DFT results

compound  system  method  remark  Bader charge of Hf (ground state) [e]  Bader charge of Hf (with the core hole, counting its charge) [e]
clean a-HfO₂ slab  surface Hf atom (bonded to 6 O, and to O of the adsorbate; 2.0 Å below the adsorbate-free surface's top heavy atom) beside reacted acetylacetone (enol) (split into C5H7O2 (on Hf) and H (on O)), areal coverage of 0.84 per square nanometer  r2SCAN on r2SCAN+rVV10 geometries  one small patch, and a learned potential made the glass; other products may be lower  2.62  2.76